First-principles data

* AgMg2AlTe4 (space group I-42m): hybrid DFT (HSE06) ΔHf -0.77 eV/atom